Computed values

Au2SiTe3 [P-1], without spin polarization by r²SCAN+rVV10 => formation energy -0.01 eV atom⁻¹
Cu2GeO5 [P1] by DFT-r2SCAN => atomic volume 11.1 Å³ per atom